{"compound": "Ba8CuGa2", "space_group": "C2/m", "system": "(001) surface, d_slab = 15.0 Å", "method": "DFT-LDA", "calculated band-gap energy [eV]": 0.00}
{"compound": "Sc4Rh5In", "space_group": "P4/mmm", "system": "(101) surface, d_slab = 12.6 Å", "method": "HSE06 hybrid DFT", "calculated band-gap energy [eV]": 0.00}
{"compound": "Rh2Pd3", "system": "slab model of the (0001) surface, ≈11-Å-thick layer, film plane {111} in the underlying cubic frame, outermost Rh exchanged for Cu", "method": "HSE06 hybrid DFT", "calculated band-gap energy [eV]": 0.00}
{"compound": "SnAsTe3", "space_group": "R3m", "system": "nanosheet, layer count 1", "method": "HSE06 hybrid DFT", "calculated band-gap energy [eV]": 0.00}
{"compound": "HfZrZn2Ga4", "space_group": "I4/mmm", "method": "r²SCAN-L", "calculated band-gap energy [eV]": 0.00}
{"compound": "YSc2Hf3N6", "space_group": "C2/m", "system": "(010) surface, d_slab = 9.6 Å", "method": "r²SCAN+D3(BJ)+SOC", "calculated band-gap energy [eV]": 0.00}
{"compound": "Pd5Sn", "space_group": "Cmmm", "system": "(010) surface, d_slab = 11.4 Å", "method": "r2SCAN meta-GGA", "calculated band-gap energy [eV]": 0.00}
{"compound": "SrFeN2", "space_group": "Cmce", "method": "optPBE-vdW", "calculated band-gap energy [eV]": 0.00}